DFT results

Crystal & Symmetry & Case & Method & Remark & Result \\
\hline
amorphous Ga-Zn-O with Ga:Zn = 2:1 & - & O atom (bonded to 2 Ga and 2 Zn; 3.06 Å from the defect) at interstitial H (charge -1; as a hydroxyl; nearest metals Ga at 2.4 Å, Zn at 2.7 Å, Ga at 2.7 Å, Ga at 3.0 Å and Zn at 3.1 Å) & HSE06 on r2SCAN geometries & such values missed their lab check; a learned potential made the glass; metals trap two of the electrons & ¹⁷O QCC (C_Q) 3.92 MHz \\
the gas-phase dissociation NbF5(NHMe2)⁺ (in loosely held pieces) → NbF5 + HNMe2⁺ & - & - & ωB97M-V//ωB97X-D3(BJ) & not checked against measurements & ΔE$_{diss}$(0 K) 0.47 eV \\
a 2-atom Ir cluster on bare monoclinic ZrO2(-111) & - & unreacted with the surface & r2SCAN+rVV10 & this method missed its lab check; rests on an intact structure that is metastable against reacting with the surface; the heaped form may be barely stable, or a saddle & energy of the non-flat (heaped or upright) geometry referenced to the flat-lying geometry 1.88 eV \\
silicon carbide & F$\bar{4}$3m & Ga_Si at the C core of the 90° Shockley partial dislocation, Burgers vector 1/6⟨112⟩, line along ⟨110⟩, glide plane (111), core structure: glide set, with the double-period reconstruction, one defect per 12.3 Å of line & HSE06 on r2SCAN geometries & the same calculation in r2SCAN missed its lab check in Si & binding energy to the dislocation (positive = attractive) at a Fermi level 0.55 eV above the VBM 0.69 eV; binding energy to the dislocation (positive = attractive) at a Fermi level 2.23 eV above the VBM 0.53 eV \\
surface reaction N$_2$O(ad) → N$_2$(ad) + O(ad) on ethylbenzene-modified Mo(110) (1.7 molecules nm⁻²) & - & 1.75 nm² cell, PhEt: ethylbenzene & r2SCAN+rVV10//rev-vdW-DF2 & the same calculation in rev-vdW-DF2 missed its lab check on clean surfaces' barriers; the layer rearranges into a higher form than its reference, and a lower one may exist; the search may have missed a lower arrangement of the layer; no saddle was found on the path & ΔE from the separately adsorbed products to the top of the proposed path 3.56 eV; apparent barrier along the proposed path, referenced to the gas-phase reactant -3.16 eV \\
model 4 of the polar SiO$_2$/4H-SiC interfaces & - & regular C-C bond with added NH (charge +1; spin moment 1 μB; 0.1 Å into the 4H-SiC from the interface at the Si face (0001) of 4H-SiC; nearest its centre are C at 0.8 Å, N at 0.9 Å and H at 1.3 Å) in a stack & PBEsol on HSE06 geometries & atoms' shifts narrowly missed their lab check; one small model of the interface; a bond of the stack has broken; the named bond stays whole, and another breaks & initial-state O 1s binding energy shift due to the defect, for a single atom 2.8 Å from the defect centre 0.60 eV; initial-state C 1s binding energy shift due to the defect, for a single atom 2.9 Å from the defect centre -0.03 eV; initial-state Si 2p binding energy shift due to the defect, for a single atom 3.2 Å from the defect centre 0.56 eV; initial-state O 1s binding energy shift due to the defect, for a single atom 3.2 Å from the defect centre 0.62 eV; initial-state Si 2p binding energy shift due to the defect, for a single atom 3.3 Å from the defect centre 0.55 eV; initial-state O 1s binding energy shift due to the defect, for a single atom 3.3 Å from the defect centre 0.55 eV \\
amorphous In-Ga-Zn oxide (In:Ga:Zn = 4:2:3) & - & O atom (of a hydroxyl; neighbours Zn at 1.99 Å (which has 4 O), In at 2.24 Å (4 O), In at 2.44 Å (6 O); H at 0.973 Å; 0.97 Å from the defect) at interstitial H (charge -1; as a hydroxyl; nearest metals Zn at 2.4 Å, In at 2.7 Å, In at 2.8 Å, In at 2.8 Å and Ga at 3.4 Å) & r2SCAN meta-GGA & not checked against measurements; a learned potential made the glass; it may ionize in a larger cell; metals trap two of the electrons, and in HSE06 such forms are almost never as stable as charge +1; includes a lasting rearrangement of the glass; without the cell's charged background, about 0.2 eV higher per unit of positive charge; with the core hole its sign may differ & initial-state O 1s core-level shift (CLS) from the mean O binding energy in the defect-free film 1.47 eV; initial-state O 1s core-level binding energy shift relative to the same atom in the defect-free structure 1.82 eV \\
elementary step CO$_2$* → CO* + O* on O-covered Ir(211) with 5.5 preadsorbed O atoms per nm² & - & A = 1.09 nm² & r2SCAN+rVV10//rev-vdW-DF2 & the same calculation in rev-vdW-DF2 missed its lab check on clean surfaces' barriers & barrier height from the adsorbed reactant to the transition state 0.73 eV; reverse reaction barrier with respect to separately adsorbed products 0.79 eV; energy of the activated complex relative to the reactant in the gas phase 0.37 eV \\
V_P near the Al$_2$O$_3$/InP(001) interface with In termination & - & 1.9 Å into the InP from interface 2, the lower cation-terminated (001) face of InP against Al2O3, at a site bonded to 4 In, Fermi level at the VBM of InP, against black P & HSE06 hybrid DFT & one site in one model; includes a wider rearrangement of the stack; not checked against measurements & formation energy for a defect charge of 0 1.86 eV \\
an adlayer of NH on Al-terminated D023-ZrAl3(110) & - & 1.47 nm² cell & rev-vdW-DF2 & the surface itself rearranges; at best metastable in rev-vdW-DF2 & work function at a coverage of 16.3 per nm² 3.60 eV; average QTAIM (Bader) charge per adsorbate at 16.3 nm⁻² -1.55 e \\
gaseous La(NH2)(NMe2)2 & - & name: amidobis(dimethylamido)lanthanum & ωB97X-D3(BJ) & - & shortest central atom–ligand distance d(La–N) 2.298 angstrom; longest La–N distance from the central atom to a ligand 2.320 angstrom; min ∠N-La-N 119 °; widest N–La–N angle 122 ° \\
tantalum diboride & P6/mmm & interstitial C, alternative low-energy site, C coordinated by 2 B, 1.03 Å from the nearest ideal B position & r2SCAN meta-GGA & the real crystal is probably full of vacancies, unlike this ideal one & partial charge on carbon from Bader analysis -2.24 e; QTAIM atomic basin volume of C 9.3 Å^3 \\